DFT results

compound	space group	system	experimental value	theory	remark	result
HfO$_{4}$Zr	Pc	V$_{Zr}$–W$_{Hf}$ center, an ordered alloy	-	PBE0	some electrons of W_Hf–v_Zr(-7) may be the host's own; W_Hf–v_Zr(-7) may not be converged; a level of W_Hf–v_Zr may be missing	metastable transition level above valence band (-6/-7) 5.74 eV
GdTi0.75Mn0.25O3	Pnma	random alloy	-	r2SCAN+U	-	volume 12.0 Å³/atom
Mo$_{3}$Si$_{4}$U$_{2}$ (100) surface	P2$_{1}$/c	Si-terminated, with U beneath	-	r²SCAN	-	tensile surface stress averaged over directions 2.7 N/m
C$_{3}$Y$_{2}$	I-43d	Si in dilute solid solution	-	r²SCAN	it replaces C	heat of solution at saturation 2.07 eV; change of volume 13.2 Å³ per solute atom; strongest binding with a neighbouring vacancy 2.57 eV
rock-salt MnO	-	-	band gap 3.6 eV (manganosite)	r2SCAN+U	-	theoretical band gap 2.09 eV
M'-LuO$_{4}$Ta	-	V$_{Lu}$, in the growth that favours it most	-	r2SCAN with HSE06 band edges	further charges may be stable	formation energy with Fermi level at valence band top (charge -3) 10.56 eV
Br$_{6}$SrTc	C2/m	-	-	r2SCAN+rVV10	-	volume 31.5 Å³/atom
CaS$_{4}$Sc$_{2}$	Pnma	S$_{i}$	-	r2SCAN with HSE06 band edges	further charges may be stable	zero phonon line (hole capture at charge -2) 1.71 eV; relaxation energy (hole capture at charge -2) 1.07 eV; mean phonon energy (hole capture at charge -2) 23 meV; lower bound on the Huang Rhys factor (hole capture at charge -2) 46.4; classical barrier to nonradiative capture (hole capture at charge -2) 0.10 eV; emission peak if radiative (hole capture at charge -2) 0.64 eV
SSe$_{4}$Zn$_{5}$	R3m	Al$_{Zn}$, site 3a at 0 0 0.2, in the growth that favours it most	-	r2SCAN with HSE06 band edges	-	formation energy with Fermi level at valence band top (charge +1) -1.31 eV; formation energy with Fermi level at valence band top (charge 0) 1.11 eV
CuMnO$_{6}$Te	P4$_{2}$nm	-	-	r²SCAN	-	magnetisation 0.25 T; spin polarisation at Fermi level 100 %
S$_{2}$TeZn$_{3}$	Cc	V$_{Zn}$, site 4a at 0.04 0.24 0.5, in the growth that favours it most	-	r2SCAN with HSE06 band edges	-	formation energy with Fermi level in mid gap 1.07 eV
diamond-cubic Ge	-	migration of the Na interstitial, charge state +1	-	HSE	-	migration barrier (in all three dimensions) 0.97 eV